Computed values

VGe2O6(001) surface [C2/c, #15] (10.4 Å thin film) was studied in HSE06 (remark: doubtful: the run may have ended in a false, metastable or unconverged electronic or spin state), where its calculated band gap equals 0.00 eV.